Computed values

K2CrO3 (C2/c); r2SCAN+U; V/N: 15 Å³ per atom
CaCo4As12 (Im-3); r²SCAN; saturation magnetisation μ_0M_s: 0.078 T; spin polarization at the Fermi level: 67 %
LaSnSb2 (P4/nmm), 121Sb Mössbauer spectrum; r2SCAN+rVV10; ⟨δ⟩ relative to InSb: -0.97 mm/s
La4Pd12Ge (Im-3m); r²SCAN; L* (CIELAB colour): 73; a*: -1; CIELAB b*: -3; C*ab: 3
LiPb2PdO6 (P2_1/c); r²SCAN; spectral reflectance R(λ) at 450 nm: 28 %; spectral reflectance R(λ) at 550 nm: 28 %; spectral reflectance R(λ) at 633 nm: 25 %; spectral reflectance R(λ) at 650 nm: 24 %
Na4UO5 (I4/m); r²SCAN; C11: 75.7 GPa; C12: 30.5 GPa; C13: 41.7 GPa; C33: 185 GPa; C44: 45.4 GPa; C66: 48.3 GPa
LiTl3Mo2O8 (P6_3mc); r²SCAN; Tl 6s electron count per atom (filled states): 1.8; occupied Tl 6s band center relative to the valence band maximum: -2.54 eV; Tl 6p electron count per atom (filled states): 0.5; occupied Tl 6p band center relative to the valence band maximum: -2.79 eV; Mo 4d electron count per atom (filled states): 3.5; occupied Mo 4d band center relative to the valence band maximum: -3.80 eV
MgSnVF6 (P-31c); HSE; computed smallest direct band-gap energy Eg,dir: 3.18 eV; computed E_gap with SO coupling: 3.05 eV
Zr2SeS2 (C2/m); r²SCAN; 4d-projected local density of states at the Fermi level per eV per zirconium atom: 0.95; 4p-projected local density of states at the Fermi level per eV per selenium atom: 0.11; 3p-projected local density of states at the Fermi level per eV per sulfur atom: 0.12
Ti2Ru5GaB2 (P4/mbm); r²SCAN; unscreened Drude plasma energy: 3.64 eV; minimum Drude plasma frequency over polarization directions: 2.59 eV; lowest bulk plasmon energy: 22.99 eV; solar-weighted absorptance of an optically thick sample: 45 %; fraction of daylight transmitted by a 10-nm-thick film: 17 %; spectral width of the hyperbolic regime: 0.00 eV
Pd13In3 (Amm2); r²SCAN; Fermi-level density of states: 0.55 per eV per atom
Zr3Co6Ga2 (Im-3m); r²SCAN; μ_Zr: -0.09 μ_B; μ_Co: 1.37 μ_B
Al2Sn2Se5 (C2/m); r2SCAN+SOC; SOC-induced valence-band spin splitting: 0.00 meV; k-linear spin-splitting coefficient of the valence band: 0.00 eV Å; SOC-induced conduction-band spin splitting: 0.00 meV; spin-splitting parameter α of the conduction band: 0.00 eV Å
BaGa (P-1); r²SCAN; C11: 45.8 GPa; C12: 14.1 GPa; C13: 12.2 GPa; C22: 42.7 GPa; C23: 20.8 GPa; C33: 49.5 GPa
NiRh7 (Fm-3m); r²SCAN; spectral position of the reflectivity minimum: 400 nm; reflectivity at the dip wavelength: 73 %
Ru2Ge3 (Pbcn); r2SCAN shifted to the HSE06 gap; n∞: 4.57; high-frequency relative permittivity: 20.9; RI at 589 nm: 5.57; long-wavelength Δn: 0.243; double refraction for 589 nm light: 1.453; photon energy at which the direct absorption coefficient reaches 1 μm⁻¹: 1.50 eV
KLi2TiCl6 (P-1); HSE; largest absolute integrated magnetization in any Ti atomic sphere: 0.83 μ_B
La2CuIn7 (P4mm); r²SCAN; ħω_p: 3.24 eV; rms Fermi velocity ⟨v_F²⟩^(1/2): 6.03 ×10⁵ m/s; ρ0 × λ: 30.6 ×10⁻¹⁶ Ω m²; ωp,min: 2.10 eV; ωp,max: 3.68 eV; resistivity scaling figure of merit ρλ for the best axis: 24.8 ×10⁻¹⁶ Ω m²
LaGaTe2 (R-3m); r2SCAN+rVV10; C11: 57.1 GPa; C12: 14.2 GPa; C13: 24.2 GPa; C33: 50.9 GPa; C44: 31.1 GPa; C14: 13.3 GPa
AgCrHfS4 (P2/m); r²SCAN; electric field gradient Vzz at Cr: 1.12 ×10²¹ V/m²; asymmetry parameter of the electric field gradient at Cr: 0.24; magnitude of CQ(Cr): 4.05 MHz; highest pure quadrupole resonance frequency of chromium: 2.04 MHz; electric field gradient Vzz at Hf: -3.23 ×10²¹ V/m²; asymmetry parameter of the electric field gradient at Hf: 0.53
beta-Ga2O3 (C2/m); r²SCAN; C46: 19.1 GPa
Hf2TiTaN (P4/mmm); r²SCAN; electric field gradient Vzz at N: -1.09 ×10²¹ V/m²; asymmetry parameter of the electric field gradient at N: 0.00; magnitude of CQ(N): 0.540 MHz; highest pure quadrupole resonance frequency of nitrogen: 0.405 MHz
HgPdIr2O6 (Cmmm); r²SCAN; imaginary dielectric function ε2 (interband only) at 3 eV: 8.4; imaginary dielectric function ε2 (interband only) at 5 eV: 5.8
Ag2ReBr6 (R-3); r2SCAN+rVV10; density-of-states mass of conduction electrons: 5.4 m₀; effective conduction band density of states (300 K): 3.1e+20 per cm³; gap to the next-higher conduction band in the same spin channel: 0.07 eV; effective mass (holes): 3.0 m₀; mh* (DOS): 5.9 m₀; effective DOS Nv (T = 300 K): 3.6e+20 per cm³
Sr2PdGa3Al4 (P-4m2); r²SCAN; C_abs/V of a small sphere in water (400–700 nm): 12 μm²/μm³; C_abs/V of a small sphere in water (700–1350 nm): 6.8 μm²/μm³
KAgSbSe3 (P2_1/m); r2SCAN+rVV10; 4d-projected local density of states at the Fermi level per eV per silver atom: 0.22; 5s-projected local density of states at the Fermi level per eV per antimony atom: 0.50; 5p-projected local density of states at the Fermi level per eV per antimony atom: 0.041; 4p-projected local density of states at the Fermi level per eV per selenium atom: 0.86
Ag2CO2Br2 (C2/m); HSE; computed electronic band gap: 3.0 eV
Y4TeSe2S (P2/m); r²SCAN; EF-referenced center of mass of the occupied Se 4p partial DOS: -5.03 eV; S 3p electron count per atom (filled states): 4.6; EF-referenced center of mass of the occupied S 3p partial DOS: -5.66 eV
Ca2SnTe3 (P-3m1); r2SCAN+rVV10; E_form: -1.3 eV per atom
Ir2O2F3 (C2/c), iridium-193 Mössbauer spectra; r²SCAN; isomeric shift of iridium referred to Ir metal: -2.01 mm/s
Ba4Nb2TcO12 (R3m); HSE; computed smallest direct band-gap energy Eg,dir: 1.60 eV
Ti2NbFe5B2 (P4/mbm); r²SCAN; average partial charge on titanium by Bader partitioning: 1.48 e; average partial charge on niobium by Bader partitioning: 0.85 e; average partial charge on iron by Bader partitioning: -0.48 e; average partial charge on boron by Bader partitioning: -0.70 e